compound, symmetry, functional, remark, energy relative to the P43212 structure [meV/atom]
orthorhombic CdP2, -, PBE+D3(BJ), doubtful: it includes the strain energy of another functional's geometry, 0.34
diamond-cubic Ge, "Fd-3m, no. 227", DFT (LDA), doubtful: it includes the strain energy of another functional's geometry, -108.1